| Compound | Symmetry | System | Theory | Remark | ⁶⁹Ga isotropic hyperfine coupling [MHz] | Ga-69 dipolar hyperfine constant A_dip (A∥ = A_iso + 2A_dip) [MHz] |
|---|---|---|---|---|---|---|
| wurtzite GaN | P63mc | Sr_{Ga} center, charge +1, spin 1, about Cs symmetry, nucleus: Ga with 4 N at 1.92 to 1.96 Å, 1.96 Å from the atom with the most spin, mean of 2 alike | HSE06 | the isotropic part lacks core polarization | -46.7 | 0.68 |
| zinc-blende GaP | F-43m | N_{P}-H_{i} complex, charge 0, spin 1/2, about C3v symmetry, nucleus: Ga with 1 H at 2.12 Å and 3 P at 2.33 Å, with the most spin | HSE06 | the isotropic part lacks core polarization | 1119 | 110 |
| α-Al2O3 | R-3c | Ga on Al's site next to interstitial Cu, charge +3, spin 1, about C1 symmetry, nucleus: Ga with 6 O at 1.85 to 2.20 Å, part of the defect, 3.78 Å from the atom with the most spin | PBEsol on HSE06 geometries | the isotropic part lacks core polarization | 0.03 | 0.95 |
| zinc-blende GaAs | - | Ga_{As}-O_{As} complex, charge 0, spin 1/2, about C1 symmetry, nucleus: Ga with 4 Ga at 2.37 to 2.50 Å, part of the defect and with the most spin | DD-PBE0 on HSE06 geometries | the isotropic part lacks core polarization | -37.0 | 71.3 |
| β-Ga2O3 | C2/m | Mg_{Ga}-Si_{Ga} complex, charge +1, spin 1/2, on the Ga site with 4 O at a mean 1.84 Å and the Ga site with 6 O at a mean 2.00 Å, about C1 symmetry, nucleus: Ga with 6 O at 1.94 to 2.09 Å, 2.09 Å from the atom with the most spin | DD-PBE0 on HSE06 geometries | the isotropic part lacks core polarization | -43.3 | -0.42 |
| B1 MgO | - | B_{Mg}-Ga_{Mg} complex, charge +1, spin 1/2, about Cs symmetry, nucleus: Ga with 6 O at 1.96 to 2.13 Å, part of the defect, 3.47 Å from the atom with the most spin | r2SCAN on HSE06 geometries | this charge is never the stable one; the isotropic part lacks core polarization; in a test radical the isotropic part was over 25% off the all-electron value | 17.6 | 0.22 |
| monoclinic ZrO2 | P21/c | Ga_{Zr} center, charge +2, spin 3/2, about C1 symmetry, nucleus: Ga with 5 O at 1.87 to 2.17 Å, part of the defect, 2.17 Å from the atom with the most spin | PBEsol on HSE06 geometries | a lower, rearranged state exists; the isotropic part lacks core polarization | -28.8 | 0.49 |
| wurtzite AlN | P63mc | C on N's site next to Ga on Al's site, charge +1, spin 1, about C1 symmetry, nucleus: Ga with 3 N at 1.90 to 1.94 Å and 1 C at 2.00 Å, part of the defect, 2.0 Å from the atom with the most spin | DD-PBE0 on HSE06 geometries | the isotropic part lacks core polarization | -81.1 | 10.5 |
| InGaZnO4 | P2/m | Zn on Ga's site next to a vacancy of O, Ga and Zn ordered in rows, charge 0, spin 1/2, on the O site with 2 Ga and 2 Zn at a mean 1.99 Å, about Cs symmetry, nucleus: Ga with 5 O at 1.86 to 2.17 Å, 3.35 Å from the atom with the most spin, mean of 2 alike | PBEsol on HSE06 geometries | this charge is never the stable one; the isotropic part lacks core polarization | 43.9 | 0.77 |
| bixbyite In2O3 | Ia-3 | Ga_{In}-N_{O} complex, charge 0, spin 1/2, on the In site with 6 O at a mean 2.19 Å, about C1 symmetry, nucleus: Ga with 4 O at 1.97 to 2.25 Å and 1 N at 2.00 Å, part of the defect, 2.0 Å from the atom with the most spin | HSE06 | the isotropic part lacks core polarization | -120 | -1.26 |